Computed values

Calculations on rs-Al$_{0.75}$Sc$_{0.25}$N with 4.17 cation% Zn and 4.17 cation% Si (fully relaxed Al$_{32}$Sc$_{12}$Si$_{2}$Zn$_{2}$N$_{48}$ supercell, one special quasi-random structure) with DFT-LDA (remark: not checked against measurements) yield an a of 4.139 Å.